tetragonal Ta5TiIn2 (I4/mmm) by HISS -> calculated VBM–CBM gap 0.00 eV
monoclinic Y6BSe3S2 (C2/m), (010) face, 17.6 Å thick film by HISS -> calculated VBM–CBM gap 0.00 eV
tetragonal Ta3Nb2Au (P4/mmm), (101) face, 12.6 Å thick film by DFT-HSE06 -> calculated VBM–CBM gap 0.00 eV
orthorhombic KTlCdSnTe4 (I222), (001) face, 12.7 Å thick film by MS1 -> calculated VBM–CBM gap 1.46 eV